DFT results

Compound; Case; Method; Remark; Result
aqueous Zr(OH)3-OZr(OH)3 + HF2⁻ reaction (Zr–O cleavage, ZrO2 cluster model); with 3 extra explicit water molecules and 1 M etchant, route where the new group first attaches to the metal; ωB97M-V/SMD//B3LYP-D4; "this method missed its lab check; includes the metal's uptake of water; the metal may hold too few waters; forms with a further bridge, which can be much lower, were left out"; "electronic energy of the third intermediate relative to the separated reactants (with the bond whole and a new group other than water on the metal) -216.2 kJ/mol; electronic energy of the fourth transition state relative to the separated reactants (2 H transfers) -154.5 kJ/mol; electronic energy of the fourth intermediate relative to the separated reactants (with the bond whole and a new group other than water on the metal) -177.0 kJ/mol; electronic energy of the fifth transition state (Zr–O bond breaking) relative to the isolated reactants -155.6 kJ/mol; E_elec(PC) rel. to isolated reactants -186.0 kJ/mol"
H2PO4⁻-assisted hydrolysis of the Si–N bond in SiF3-N(SiH3)2 (a silicon nitride cluster model) in aqueous solution; explicit solvation by 3 further H2O, 1 mol dm⁻³ etchant, by an associative mechanism; ωB97M-V/SMD//B3LYP-D4; this method missed its lab check; "electronic energy of the third intermediate (an adduct) with respect to the isolated reactants -78.8 kJ/mol; ΔE_elec of hydrogen-transfer TS4 relative to infinitely separated reactants -36.8 kJ/mol; electronic energy change from the separate reactants to the fourth intermediate (adduct) -55.8 kJ/mol; electronic energy of the fifth transition state relative to the separated reactants (Si-N breaks and H transfer) -51.6 kJ/mol; E_elec(PC) rel. to isolated reactants -86.1 kJ/mol"
Si–N bond-breaking reaction between HF and SiF3-NHSi(OH)3 (silicon nitride in the cluster approximation) under aqueous conditions; explicit solvation by 3 further H2O, 1 mol dm⁻³ etchant, by an associative mechanism; ωB97M-V/SMD//B3LYP-D4; this method missed its lab check; "electronic energy of the third intermediate (an adduct) with respect to the isolated reactants -132.8 kJ/mol; electronic energy of the fourth transition structure (breaking of the Si–N bond) measured from the reactants at infinite separation -85.4 kJ/mol; E_elec(PC) rel. to isolated reactants -140.6 kJ/mol"
aqueous etch step in which F⁻ breaks the Si-O bond of Si(OH)F2-OH; explicit solvation by 3 further H2O, 1 mol dm⁻³ etchant, by an associative mechanism; ωB97M-V/SMD//B3LYP-D4; this method missed its lab check; "electronic energy of the third intermediate (an adduct) with respect to the isolated reactants -61.7 kJ/mol; electronic energy of the fourth transition structure (breaking of the Si–O bond) measured from the reactants at infinite separation -56.4 kJ/mol"
aqueous reaction Si(NHSiH3)(NH2)2-NHSiH3 + HF + H3O⁺ (Si–N cleavage, silicon nitride cluster model); explicit solvation by 3 extra waters, 1 molar etchant in preassociated form, associative channel; ωB97M-V/SMD//B3LYP-D4; this method missed its lab check; "electronic energy of the third intermediate (an adduct) with respect to the isolated reactants -147.1 kJ/mol; electronic energy of the fourth transition state relative to the separated reactants (2 H transfers) -146.3 kJ/mol; electronic energy change from the separate reactants to the fourth intermediate (adduct) -224.4 kJ/mol; electronic energy of the fifth transition state (Si–N bond breaking) relative to the isolated reactants -178.2 kJ/mol; E_elec(PC) rel. to isolated reactants -213.3 kJ/mol"
Si–N bond-breaking reaction between HF and Si(NH2)2F-NHSiH3 (silicon nitride in the cluster approximation) under aqueous conditions; explicit solvation by 4 further H2O, 1 mol dm⁻³ etchant, by an associative mechanism; ωB97M-V/SMD//B3LYP-D4; this method missed its lab check; "electronic energy of the third intermediate (an adduct) with respect to the isolated reactants -163.6 kJ/mol; ΔE_elec of hydrogen-transfer TS4 relative to infinitely separated reactants -121.4 kJ/mol; electronic energy change from the separate reactants to the fourth intermediate (adduct) -131.9 kJ/mol; electronic energy of the fifth intermediate (adduct) relative to the separated reactants -123.4 kJ/mol; electronic energy of the sixth transition state relative to the separated reactants (Si-N breaks) -110.2 kJ/mol; E_elec(PC) rel. to isolated reactants -153.2 kJ/mol"
aqueous cleavage of the Si-N bond of Si(NH2)2(OH)-NHSiH3 (a cluster model of silicon nitride) by water (helped by acetic acid); explicit solvation by 3 further H2O, 1 mol dm⁻³ etchant, by an associative mechanism; ωB97M-V/SMD//B3LYP-D4; this method missed its lab check; "electronic energy of the third intermediate (an adduct) with respect to the isolated reactants -118.8 kJ/mol; electronic energy of the fourth transition state relative to the separated reactants (Si-O forms) -87.1 kJ/mol; electronic energy change from the separate reactants to the fourth intermediate (adduct) -95.4 kJ/mol; electronic energy of the fifth transition state relative to the separated reactants (H transfer) -91.3 kJ/mol; electronic energy of the fifth intermediate (adduct) relative to the separated reactants -96.3 kJ/mol; electronic energy of the sixth transition state relative to the separated reactants (2 H transfers) -69.0 kJ/mol"
Si-O bond breaking in silicon oxynitride (modeled by the cluster Si(NHSiH3)(OSiH3)(OH)-OSiH3) by H2O with assistance from H3PO4 in aqueous solution; explicit solvation by 3 further H2O, 1 mol dm⁻³ etchant, by an associative mechanism; ωB97M-V/SMD//B3LYP-D4; this method missed its lab check; "electronic energy of the third intermediate (an adduct) with respect to the isolated reactants -2.8 kJ/mol; electronic energy of the fourth transition structure (breaking of the Si–O bond) measured from the reactants at infinite separation 1.7 kJ/mol; E_elec(PC) rel. to isolated reactants -23.2 kJ/mol"
aqueous Ge(OH)3-SnH3 + HF2⁻ reaction (Ge–Sn cleavage, GeSn cluster model); explicit solvation by 3 further H2O, 1 mol dm⁻³ etchant, by an associative mechanism; ωB97M-V/SMD//B3LYP-D4; this method missed its lab check; "electronic energy of the third intermediate relative to the separated reactants (with the bond broken and a new group on the center) 3.7 kJ/mol; electronic energy of the fourth transition state relative to the separated reactants (2 H transfers) 27.0 kJ/mol; E_elec(PC) rel. to isolated reactants -67.2 kJ/mol"
hydrolysis of the Si–N bond in the silicon nitride cluster model Si(NHSiH3)(NH2)2-NHSiH3 by water in aqueous solution; microsolvated by 3 additional waters, in pure water, associative channel; ωB97M-V/SMD//B3LYP-D4; this method missed its lab check; "electronic energy of the third intermediate (an adduct) with respect to the isolated reactants -37.6 kJ/mol; electronic energy of the fourth transition structure (breaking of the Si–N bond) measured from the reactants at infinite separation -34.6 kJ/mol; E_elec(PC) rel. to isolated reactants -99.6 kJ/mol"
Si–N bond-breaking reaction between H3PO4 and Si(NH2)2F-NH2 (silicon nitride in the cluster approximation) under aqueous conditions; explicit solvation by 3 further H2O, 1 mol dm⁻³ etchant, by an associative mechanism; ωB97M-V/SMD//B3LYP-D4; this method missed its lab check; "electronic energy of the third intermediate (an adduct) with respect to the isolated reactants -148.1 kJ/mol; ΔE_elec of hydrogen-transfer TS4 relative to infinitely separated reactants -143.6 kJ/mol; electronic energy change from the separate reactants to the fourth intermediate (adduct) -176.6 kJ/mol; electronic energy of the fifth transition state relative to the separated reactants (3 H transfers) -161.2 kJ/mol; electronic energy of the fifth intermediate (adduct) relative to the separated reactants -221.2 kJ/mol; electronic energy of the sixth transition state relative to the separated reactants (Si-N breaks) -163.1 kJ/mol"
Si-N bond breaking in silicon nitride (modeled by the cluster Si(NH2)3-NHSiH3) by an aqueous etchant of HF plus HCl; explicit solvation by 3 extra waters, 1 molar etchant in preassociated form, associative channel; ωB97M-V/SMD//B3LYP-D4; this method missed its lab check; "electronic energy of the third intermediate (an adduct) with respect to the isolated reactants -252.0 kJ/mol; ΔE_elec of hydrogen-transfer TS4 relative to infinitely separated reactants -206.2 kJ/mol; electronic energy change from the separate reactants to the fourth intermediate (adduct) -212.2 kJ/mol; electronic energy of the fifth transition state relative to the separated reactants (H transfer) -202.2 kJ/mol; electronic energy of the fifth intermediate (adduct) relative to the separated reactants -222.5 kJ/mol; electronic energy of the sixth transition state relative to the separated reactants (Si-N breaks) -193.8 kJ/mol"
Si-N bond breaking in silicon nitride (modeled by the cluster SiF3-NHSiH3) by an aqueous etchant of HF plus HCl; explicit solvation by 3 extra waters, 1 molar etchant in preassociated form, associative channel; ωB97M-V/SMD//B3LYP-D4; this method missed its lab check; "electronic energy of the third intermediate (an adduct) with respect to the isolated reactants -125.9 kJ/mol; electronic energy of the fourth transition state relative to the separated reactants (Si-N breaks and H transfer) -58.8 kJ/mol; E_elec(PC) rel. to isolated reactants -144.9 kJ/mol"
the aqueous cleavage of the Si-N bond of Si(NH2)F2-N(SiH3)2 (a cluster model of silicon nitride) by H3PO4; 3 further explicit waters, etchant at 1 mol/L, associative path; ωB97M-V/SMD//B3LYP-D4; this method missed its lab check; "electronic energy of the third intermediate (an adduct) with respect to the isolated reactants -107.8 kJ/mol; ΔE_elec of hydrogen-transfer TS4 relative to infinitely separated reactants -88.3 kJ/mol; electronic energy change from the separate reactants to the fourth intermediate (adduct) -108.8 kJ/mol; electronic energy of the fifth transition state relative to the separated reactants (H transfer) -108.1 kJ/mol; electronic energy of the fifth intermediate (adduct) relative to the separated reactants -128.4 kJ/mol; electronic energy of the sixth transition state relative to the separated reactants (Si-N breaks) -101.6 kJ/mol"
reaction of Ti(OH)3-NH2 (a model cluster for the oxidized titanium nitride surface) with H2O2 in water that breaks the Ti–N bond without O–O cleavage; with 3 extra explicit water molecules and 1 M etchant, route where the new group first attaches to the metal; ωB97M-V/SMD//B3LYP-D4; "this method missed its lab check; includes the metal's uptake of water; the metal may hold too few waters"; "electronic energy of the third intermediate relative to the separated reactants (with the bond whole and a new group other than water on the metal) -120.7 kJ/mol; electronic energy of the fourth transition structure (breaking of the Ti–N bond) measured from the reactants at infinite separation -53.0 kJ/mol; E_elec(PC) rel. to isolated reactants -105.1 kJ/mol"
Si–N bond-breaking reaction between H3PO4 and Si(NH2)2F-NHSiH3 (silicon nitride in the cluster approximation) under aqueous conditions; explicit solvation by 4 further H2O, 1 mol dm⁻³ etchant, by an associative mechanism; ωB97M-V/SMD//B3LYP-D4; this method missed its lab check; "electronic energy of the third intermediate (an adduct) with respect to the isolated reactants -148.2 kJ/mol; ΔE_elec of hydrogen-transfer TS4 relative to infinitely separated reactants -138.7 kJ/mol; electronic energy change from the separate reactants to the fourth intermediate (adduct) -149.0 kJ/mol; electronic energy of the fifth transition state relative to the separated reactants (2 H transfers) -122.4 kJ/mol; electronic energy of the fifth intermediate (adduct) relative to the separated reactants -186.0 kJ/mol; electronic energy of the sixth transition state relative to the separated reactants (Si-N breaks) -145.0 kJ/mol"
the aqueous cleavage of the Si-N bond of Si(NH2)2(OH)-NHSiH3 (a cluster model of silicon nitride) by water (helped by NH4⁺); 3 further explicit waters, etchant at 1 mol/L, associative path; ωB97M-V/SMD//B3LYP-D4; this method missed its lab check; "electronic energy of the third intermediate (an adduct) with respect to the isolated reactants -64.8 kJ/mol; electronic energy of the fourth transition structure (breaking of the Si–N bond) measured from the reactants at infinite separation -56.4 kJ/mol; E_elec(PC) rel. to isolated reactants -129.8 kJ/mol"
H3PO4-promoted aqueous-phase hydrolysis of the Si-O linkage in the Si(OSiH3)(OH)F-OSiH3 cluster representing SiO2; explicit solvation by 3 further H2O, 1 mol dm⁻³ etchant, by an associative mechanism; ωB97M-V/SMD//B3LYP-D4; this method missed its lab check; "electronic energy of the third intermediate (an adduct) with respect to the isolated reactants -18.0 kJ/mol; electronic energy of the fourth transition structure (breaking of the Si–O bond) measured from the reactants at infinite separation -17.7 kJ/mol; E_elec(PC) rel. to isolated reactants -37.0 kJ/mol"
the aqueous cleavage of the Ge-O bond of Ge(OH)2F-OSiH3 (a cluster model of SiGe's oxide) by HF with H3O⁺; 3 further explicit waters, etchant at 1 mol/L, its parts already together, associative path; ωB97M-V/SMD//B3LYP-D4; this method missed its lab check; "electronic energy of the third intermediate (an adduct) with respect to the isolated reactants -91.9 kJ/mol; electronic energy of the fourth transition state relative to the separated reactants (2 H transfers) -63.1 kJ/mol; electronic energy change from the separate reactants to the fourth intermediate (adduct) -73.5 kJ/mol; electronic energy of the fifth transition state relative to the separated reactants (H transfer) -62.3 kJ/mol; electronic energy of the fifth intermediate (adduct) relative to the separated reactants -61.7 kJ/mol; electronic energy of the sixth transition state relative to the separated reactants (Ge-O breaks) -46.1 kJ/mol"
F⁻-assisted aqueous reaction Si(NH2)2F-NHSiH3 + H2O (Si–N cleavage, silicon nitride cluster model); explicit solvation by 3 further H2O, 1 mol dm⁻³ etchant, by an associative mechanism; ωB97M-V/SMD//B3LYP-D4; this method missed its lab check; "electronic energy of the third intermediate (an adduct) with respect to the isolated reactants -56.5 kJ/mol; electronic energy of the fourth transition structure (breaking of the Si–N bond) measured from the reactants at infinite separation -46.5 kJ/mol; E_elec(PC) rel. to isolated reactants -106.7 kJ/mol"
aqueous Si(OH)3-NHCH3 + F⁻ reaction (Si–N cleavage, SiCN cluster model); explicit solvation by 3 further H2O, 1 mol dm⁻³ etchant, by an associative mechanism; ωB97M-V/SMD//B3LYP-D4; this method missed its lab check; "electronic energy of the third intermediate (an adduct) with respect to the isolated reactants -69.4 kJ/mol; electronic energy of the fourth transition structure (breaking of the Si–N bond) measured from the reactants at infinite separation -54.5 kJ/mol; E_elec(PC) rel. to isolated reactants -82.2 kJ/mol"
the aqueous cleavage of the Si-N bond of SiF3-N(SiH3)2 (a cluster model of silicon nitride) by NH2OH (by its O); 3 further explicit waters, etchant at 1 mol/L, associative path; ωB97M-V/SMD//B3LYP-D4; this method missed its lab check; "electronic energy of the third intermediate (an adduct) with respect to the isolated reactants -62.0 kJ/mol; electronic energy of the fourth transition structure (breaking of the Si–N bond) measured from the reactants at infinite separation -47.7 kJ/mol; E_elec(PC) rel. to isolated reactants -111.0 kJ/mol"
the aqueous cleavage of the Si-N bond of Si(NH2)2F-NHSiH3 (a cluster model of silicon nitride) by HF with HCl; 3 further explicit waters, etchant at 1 mol/L, its parts already together, associative path; ωB97M-V/SMD//B3LYP-D4; this method missed its lab check; "electronic energy of the third intermediate (an adduct) with respect to the isolated reactants -171.3 kJ/mol; electronic energy of the fourth transition state relative to the separated reactants (2 H transfers) -140.0 kJ/mol; electronic energy change from the separate reactants to the fourth intermediate (adduct) -246.7 kJ/mol; electronic energy of the fifth transition state (Si–N bond breaking) relative to the isolated reactants -203.0 kJ/mol; E_elec(PC) rel. to isolated reactants -212.9 kJ/mol"
aqueous Si–N bond cleavage in Si(NHSiH3)F2-NHSiH3 (Si3N4 cluster model) by H2O with the assistance of H3PO4; explicit solvation by 3 further H2O, 1 mol dm⁻³ etchant, by an associative mechanism; ωB97M-V/SMD//B3LYP-D4; this method missed its lab check; "electronic energy of the third intermediate (an adduct) with respect to the isolated reactants -69.8 kJ/mol; electronic energy of the fourth transition state relative to the separated reactants (Si-O forms) -49.3 kJ/mol; electronic energy change from the separate reactants to the fourth intermediate (adduct) -111.5 kJ/mol; electronic energy of the fifth transition state relative to the separated reactants (H transfer) -103.1 kJ/mol; electronic energy of the fifth intermediate (adduct) relative to the separated reactants -126.5 kJ/mol; electronic energy of the sixth transition state relative to the separated reactants (Si-O breaks and 3 H transfers) -60.5 kJ/mol"
Si–N bond-breaking reaction between HF and Si(NH2)(OH)2-NHSiH3 (silicon nitride in the cluster approximation) under aqueous conditions; explicit solvation by 3 further H2O, 1 mol dm⁻³ etchant, by an associative mechanism; ωB97M-V/SMD//B3LYP-D4; this method missed its lab check; "electronic energy of the third intermediate (an adduct) with respect to the isolated reactants -79.4 kJ/mol; electronic energy of the fourth transition structure (breaking of the Si–N bond) measured from the reactants at infinite separation -69.4 kJ/mol; E_elec(PC) rel. to isolated reactants -145.2 kJ/mol"
aqueous cleavage of the Si-N bond of Si(NH2)3-NHSiH3 (a cluster model of silicon nitride) by water (helped by acetic acid); explicit solvation by 3 further H2O, 1 mol dm⁻³ etchant, by an associative mechanism; ωB97M-V/SMD//B3LYP-D4; this method missed its lab check; "electronic energy of the third intermediate (an adduct) with respect to the isolated reactants -107.5 kJ/mol; electronic energy of the fourth transition structure (breaking of the Si–N bond) measured from the reactants at infinite separation -68.2 kJ/mol; E_elec(PC) rel. to isolated reactants -176.9 kJ/mol"
combined attack of HF and H3O⁺ on a Ge(OH)F2-OGe(OH)3 cluster representing GeO2 with Ge–O bond rupture in aqueous medium; explicit solvation by 3 extra waters, 1 molar etchant in preassociated form, associative channel; ωB97M-V/SMD//B3LYP-D4; this method missed its lab check; "electronic energy of the third intermediate (an adduct) with respect to the isolated reactants -99.1 kJ/mol; electronic energy of the fourth transition state relative to the separated reactants (Ge-O breaks and H transfer) -68.5 kJ/mol; E_elec(PC) rel. to isolated reactants -86.9 kJ/mol"
F⁻-induced Si–N bond scission in Si(OH)3-NH2 (a cluster representing silicon nitride) in water; explicit solvation by 2 further H2O, 1 mol dm⁻³ etchant, by an associative mechanism; ωB97M-V/SMD//B3LYP-D4; this method missed its lab check; "electronic energy of the third intermediate (an adduct) with respect to the isolated reactants -57.6 kJ/mol; electronic energy of the fourth transition structure (breaking of the Si–N bond) measured from the reactants at infinite separation -49.2 kJ/mol; E_elec(PC) rel. to isolated reactants -82.9 kJ/mol"
aqueous reaction Si(NH2)F2-N(SiH3)2 + HF + H3O⁺ (Si–N cleavage, silicon nitride cluster model); explicit solvation by 3 extra waters, 1 molar etchant in preassociated form, associative channel; ωB97M-V/SMD//B3LYP-D4; this method missed its lab check; "electronic energy of the third intermediate (an adduct) with respect to the isolated reactants -167.7 kJ/mol; ΔE_elec of hydrogen-transfer TS4 relative to infinitely separated reactants -144.1 kJ/mol; electronic energy change from the separate reactants to the fourth intermediate (adduct) -159.2 kJ/mol; electronic energy of the fifth transition state (Si–N bond breaking) relative to the isolated reactants -134.2 kJ/mol; E_elec(PC) rel. to isolated reactants -157.3 kJ/mol"
Si–O bond cleavage in Si(OH)3-OTi(OH)3 (titanium silicate cluster model) by HF with H3O⁺ in aqueous solution; explicit solvation by 3 extra waters, 1 molar etchant in preassociated form, associative channel; ωB97M-V/SMD//B3LYP-D4; "this method missed its lab check; includes the metal's uptake of water; the metal may hold too few waters; forms with a further bridge, which can be much lower, were left out"; "electronic energy of the third intermediate (an adduct) with respect to the isolated reactants -57.4 kJ/mol; electronic energy of the fourth transition state relative to the separated reactants (Si-O breaks and H transfer) -31.3 kJ/mol; E_elec(PC) rel. to isolated reactants -69.2 kJ/mol"
aqueous wet-etch step in which two HF together break the Mo-O bond of the MoO3 model MoO2(OH)-OMoO2OH; 3 additional explicit water molecules, 1 M preassociated etchant, incoming ligand binds to the metal first; ωB97M-V/SMD//B3LYP-D4; "this method missed its lab check; includes the metal's uptake of water; the metal may hold too few waters; forms with a further bridge, which can be much lower, were left out"; "electronic energy of the third intermediate relative to the separated reactants (with the bond whole and a new group other than water on the metal) -93.3 kJ/mol; electronic energy of the fourth transition structure (breaking of the Mo–O bond) measured from the reactants at infinite separation -73.5 kJ/mol; E_elec(PC) rel. to isolated reactants -75.5 kJ/mol"
hydrolytic Si–O cleavage facilitated by aqueous H2PO4⁻ in a Si(OH)F2-OSiH3 cluster representing SiO2; explicit solvation by 3 further H2O, 1 mol dm⁻³ etchant, by an associative mechanism; ωB97M-V/SMD//B3LYP-D4; this method missed its lab check; "electronic energy of the third intermediate (an adduct) with respect to the isolated reactants -29.3 kJ/mol; electronic energy of the fourth transition structure (breaking of the Si–O bond) measured from the reactants at infinite separation -26.4 kJ/mol; E_elec(PC) rel. to isolated reactants -47.9 kJ/mol"